We ran HSE06+D3(BJ)//r2SCAN+rVV10 on one Ga atom adsorbed on clean p(2×2)-reconstructed Si(100) with asymmetric dimers (remark: the same calculation in r2SCAN+rVV10 missed its lab check on metal adatoms; D3's coefficients switch near this geometry; may depend on the cell and k-mesh) and found that its adsorption energy referenced to the isolated gas-phase atom (negative if bound) is -2.768 eV.
When the reaction O-H* + MoCl5 → O-MoCl4* + HCl at a full inhibitor layer of bis(dimethylamino)dimethylsilane (bound by SiMe2(NMe2)2 + H* → SiC4H12N* + C2H7N; 0.7 per nm²) on methylated amorphous SiO₂ with 2.8 Si-CH₃/nm² and 1.4 OH/nm² (model of SiOCH) (1.45 nm² cell) is calculated with rev-vdW-DF2//r2SCAN+rVV10 (remark: not checked against measurements; its electronic state is in doubt; one patch of a glass that a learned potential made; the adsorbed precursor is ionized, so this holds only at about one per cell; the slab may have a lower form), the Ea from the adsorbed state is 2.29 eV.
We ran harmonic transition-state theory on optB88-vdW//rev-vdW-DF2 on the dissociation of adsorbed OSiO into adsorbed SiO and O on Mo(110) (remark: the same calculation in rev-vdW-DF2 missed its lab check on barriers) and found that its lg(k_fwd/s⁻¹) at 200 °C is 10.7, its lg(k_fwd/s⁻¹) at 300 °C is 11.1, its lg(k_fwd/s⁻¹) at 400 °C is 11.3 and its log10 of the reverse rate constant in s⁻¹ at 300 °C, per site at unit coverages is 6.5.
When the reaction Cu(P(CH3)3)Cp(g) + 9/2 [AlH(CH3)2]2(g) → CuAl2(s) + AlCp(g) + 6 Al(CH3)3(g) + P(CH3)3(g) + 9/2 H2(g) is calculated with ωB97M(2) with measured sublimation enthalpies and rev-vdW-DF2's formation energy of the solid (remark: the same calculation in ωB97M-V missed its lab check), the ΔHr at 298 K is 3.26 eV.
When La on Si's site in a stack of amorphous SiO2 between Ru(0001) electrodes with 1.1 more O per nm² (8.6 Å from the electrode's outer plane at interface 1, in the amorphous SiO2, at a site bonded to 4 O, 10.5×10¹³ per cm²) is calculated with r2SCAN (remark: one site in one model; a lone defect's would differ; not checked against measurements), the formation energy at the electrode's Fermi level (against double hcp La and Si) is 0.38 eV.
We ran HSE06 on C on O's site next to interstitial H in α-Al2O3 in R-3c (charge 0, spin 1/2, about C1 symmetry, nucleus: Al with 5 O at 1.84 to 2.03 Å, 1 C at 1.97 Å and 1 H at 2.11 Å, 1.97 Å from the atom with the most spin) and found that its ²⁷Al nuclear quadrupole coupling constant (NQCC) is -8.66 MHz, its quadrupolar asymmetry parameter ηQ is 0.23, its Voronoi spin population of the atom is 0.034 electrons, its PAW-sphere s spin population of the atom is 0.005 electrons, its PAW-sphere p spin population of the atom is 0.012 electrons and its d-orbital spin population in the atom's PAW sphere is 0.008 electrons.
When the reaction N-H* + MoO2Cl2 → N-MoO2Cl* + HCl on AlN(0001) with a mixed 3:1 NH₂:NH₃ termination, one group on every top Al atom (1.00 nm² cell, gas at 10 Pa) is calculated with transition-state theory on r2SCAN+rVV10 (remark: this method missed its lab check on sticking probabilities; a higher saddle may lie on the way; a lower path may exist; other bonds change too; the adsorbed by-product has given its proton to another atom; the polar slab has an unscreened field; the saddle may be that of another motion), the log10 of the backward rate constant (s⁻¹) at 250 °C is 3.1.
When the gas-phase reaction NbF5 → NbF4 + F is calculated with a collision-limit estimate on CCSD(T)//PBE0-D3(BJ) (remark: not checked against measurements), the log10 k∞ (s⁻¹), upper bound, 200 °C is -38.6, the log10 k∞ (s⁻¹), upper bound, 300 °C is -28.7 and the log10 k∞ (s⁻¹), upper bound, 400 °C is -21.8.
We ran rev-vdW-DF2//r2SCAN+rVV10 on the reaction F(g) → F(surface) on initially bare Cu(111), after adsorbing 27.3 F per nm² (0.66 nm² cell) (remark: r2SCAN+rVV10 missed its lab check; a rebuilt layer, which a real surface needn't reach; its electronic state is in doubt) and found that its mean energy change of the reaction on going from zero to this coverage is -3.64 eV.
We ran r2SCAN on argon trapped by the scandium vacancy in ScAl₃ in Pm3̄m (Ar next to 12 Al) (remark: rough, from a coarse k-mesh) and found that its relaxation volume is 11.8 Å³.
When the triply charged cation [In(C₂H₈N₂)(H₂O)₄]³⁺ in water (octahedral, singlet, ligand bound by 2 amine N; ligand, in any protonation state: ethylenediamine) is calculated with ωB97M-V/SMD//B3LYP-D4 with 12 explicit outer waters, the combined IAO charge of all outer-sphere H2O molecules is 0.71 e.
When gaseous SiCl2(OMe) (name: dichloro(methoxo)silicon) is calculated with ωB97M-V without VV10//ωB97X-D3(BJ) (remark: not checked against measurements), the electronic contribution to the mean static polarizability is 10.8 Å³.
We ran rev-vdW-DF2//r2SCAN+rVV10 on the removal of one surface atom as NH3(g) on initially clean GaN(101̄0) with 6.1 adsorbed HF molecules per nm² (0.99 nm² cell) (remark: not checked against measurements; an upper bound) and found that its minimum removal energy over the sites sampled, any ligands coming from the surface is 5.38 eV.
We ran CCSD(T)//PBE0-D3(BJ) on the gas-phase reaction Mo(SiH3)F5 → MoF5 + SiH3 (remark: not checked against measurements) and found that its ΔH_diss(298 K) of the bond is 102.7 kJ/mol.
When gaseous NiI (name: nickel monoiodide) is calculated with CCSD(T)//ωB97X-D3(BJ) (remark: not checked against measurements; includes a large, rough spin-orbit shift), the vertical IE is 8.66 eV.
When Li replacing Hf in monoclinic HfO₂ (net spin 1 μB at charge -2 and 0 μB at charge -3) is calculated with DD-r2SCAN (remark: one charge is never the lowest (negative U); the host also self-traps holes; such values missed their lab check), the vertical photoionization energy for hole emission from charge state -2 is 3.49 eV.
When the aqueous cleavage of the B-N bond of B(OH)2-NHB(NH2)2 (a cluster model of boron nitride) by HF2⁻ (3 further explicit waters, etchant at 1 mol/L, associative path) is calculated with PBE0-D3(BJ)/SMD//B3LYP-D4 (remark: this method missed its lab check), the Gibbs free energy barrier at 25 °C (largest rise from the reactants or any preceding minimum) is 63.2 kJ/mol and the log10 of the per-bond transition state theory rate in s⁻¹ at 25 °C in 1 M etchant is 1.7.
When the reaction SiBr4* → SiBr3* + Br* on Si-terminated HfSi(210) (axes b < c < a) is calculated with harmonic transition-state theory on RPBE//rev-vdW-DF2, the log10 of the reverse rate constant in s⁻¹ at 300 °C, per site at unit coverages is -8.3 and the log10 of the probability of reaction per surface impingement from the gas at 300 °C is -7.0.
We ran harmonic transition-state theory on r2SCAN+rVV10//rev-vdW-DF2 on the reaction WO2Cl2* + Zn* → WO2Cl* + ZnCl* on W(110) (remark: the same calculation in rev-vdW-DF2 missed its lab check on barriers; a pose with a barely broken bond is lower; only an estimate, as no saddle converged) and found that its log10 k_fwd (s⁻¹ per site, unit coverages) at 200 °C is 9.4, its log10 k_fwd (s⁻¹ per site, unit coverages) at 300 °C is 9.9 and its log10 k_fwd (s⁻¹ per site, unit coverages) at 400 °C is 10.3.
When the reaction O-H* + O-Sn(NMe2)3* → (O)2Sn(NMe2)2* + HNMe2 (later ligand exchange; following O-H* + Sn(NMe2)4 → O-Sn(NMe2)3* + HNMe2; the grafted Sn is bonded to one O of the surface) on hydroxylated bixbyite In₂O₃(111) (3.4 bridging OH nm⁻²) (1.78 nm² cell) is calculated with RPBE//r2SCAN+rVV10 (remark: not checked against measurements), the ΔEr at the best site identified, products at infinite separation is 0.89 eV and the ΔE(ads. products), pre-desorption reaction energy is 0.63 eV.
When the second transition state in the aqueous cleavage of the Si-Si bond of SiH(SiH3)(OH)-SiH3 (a cluster model of silicon) by OH⁻ (3 further explicit waters, etchant at 1 mol/L, associative path; at this point: Si-Si breaks) is calculated with B3LYP-D4/C-PCM, the Si-Si bond distance (bond to the leaving group) is 3.209 Å and the imaginary frequency (absolute value) is 49 cm-1.
When the reaction [SnF(H₂O)₃]⁺(aq) ⇌ [SnF(OH)(H₂O)₂](aq) + H⁺(aq) is calculated with ωB97M-V/SMD//B3LYP-D4 with 12 explicit outer waters (remark: this method missed its lab check; the method's mean absolute error on like measurements is 1.6 log units), the acid dissociation exponent at 25 °C is 5.7 and the standard Gibbs free energy of reaction at 25 °C is 32.4 kJ/mol.
When SiI₃CH₃ adsorbed on Si-terminated t-MoSi₂(112) is calculated with detailed balance with unit sticking on rev-vdW-DF2 (remark: this method missed its lab check on binding energies), the common logarithm of the desorption rate coefficient k_des in s⁻¹ at 200 °C is 9.7, the common logarithm of the desorption rate coefficient k_des in s⁻¹ at 300 °C is 10.9 and the common logarithm of the desorption rate coefficient k_des in s⁻¹ at 400 °C is 11.8.
We ran r2SCAN on a Zn atom (bonded to 4 O; 2.77 Å from the defect) at an O vacancy holding two H (charge 0; as two H on metals; the missing O was bonded to 3 In and 1 Zn; nearest metals Zn at 1.9 Å, In at 2.1 Å, In at 2.2 Å, In at 2.7 Å and Zn at 3.2 Å) in amorphous In-Zn mixed oxide with a molar In-to-Zn ratio of 1:1 (remark: not checked against measurements; a learned potential made the glass; with the core hole its sign may differ) and found that its Zn 1s binding energy shift without final-state effects, relative to the Zn average in the defect-free film is -0.04 eV and its Zn 1s binding energy shift in the initial-state approximation, relative to the same atom without the defect is 0.10 eV.